Calculations on Ba2Cd(BO3)2 [#12] with derived from HSE06, and from the study of self-trapping (r2SCAN, with the carrier's self-interaction removed) yield a theoretical Eg − STH level depth of 3.19 eV.
With derived from HSE06, and from the study of self-trapping (r2SCAN, with the carrier's self-interaction removed), we obtain for NaBa3NbO6 [#167] a theoretical Eg − STH level depth of 2.73 eV.
Calculations on yellow-phase RbSnI3 [Pnma] with derived from HSE06, and from the study of self-trapping (r2SCAN+rVV10, with the carrier's self-interaction removed) yield a theoretical Eg − STH level depth of 1.89 eV.
Calculations on strontium imide (SrNH) [#62] with derived from HSE06, and from the study of self-trapping (r2SCAN, with the carrier's self-interaction removed) yield a theoretical Eg − STH level depth of 2.26 eV.
Calculations on tetragonal sodium tetrahydroaluminate with derived from HSE06, and from the study of self-trapping (r2SCAN, with the carrier's self-interaction removed) yield a theoretical Eg − STH level depth of 1.58 eV.
Calculations on NaBa3BiO6 [#167] with derived from HSE06, and from the study of self-trapping (r2SCAN, with the carrier's self-interaction removed) yield a theoretical Eg − STH level depth of 1.84 eV.
Calculations on trilithium hexahydroaluminate (Li3AlH6) [#148] with derived from HSE06, and from the study of self-trapping (r2SCAN, with the carrier's self-interaction removed) yield a theoretical Eg − STH level depth of 3.77 eV.